Compound; Case; Functional; Result
[Zr(C3H6NO2)(OH)3(H2O)] in water; "distorted octahedral, singlet, ligand bound by 1 amine N and 1 carboxyl O; ligand, in any protonation state: L-alaninate"; ωB97M-V/SMD//B3LYP-D4 with no outer waters; "IAO charge on Zr 1.70 e; intrinsic atomic orbital charge on the L-alaninate ligand -0.48 e; mean q_IAO per OH ligand -0.46 e; IAO charge on the water ligand 0.16 e; intrinsic atomic orbital (IAO) charge of the most positive hydrogen 0.436 e"
[Zr(C2H3O2)2(OH)2(H2O)] in water; "distorted pentagonal bipyramidal, singlet, ligand bound by 4 carboxyl O; ligand, in any protonation state: acetate"; ωB97M-V/SMD//B3LYP-D4 with no outer waters; "IAO charge on Zr 1.75 e; mean intrinsic atomic orbital charge per acetate ligand -0.53 e; IAO charge on the water ligand 0.17 e; mean q_IAO per OH ligand -0.44 e; intrinsic atomic orbital (IAO) charge of the most positive hydrogen 0.442 e"